Rh12Ir3Fe [P4/mmm, no. 123], Rh-site Ag (AgRh) (site 1 of 5), 4.17% Ag by r2SCAN+rVV10 → electronic DOS in a window of about ±0.4 eV centered on the Fermi energy 1.138 states/eV per atom, spin polarization near the Fermi level 1.62 %, cell spin magnetic moment 8.589 μB, largest local magnetic moment (spin contribution) 3.424 μB
D022 NbPd3 [I4/mmm], Sr substituting for Nb, 1 in 9 by mBEEF → electronic DOS in a window of about ±0.4 eV centered on the Fermi energy 0.452 states/eV per atom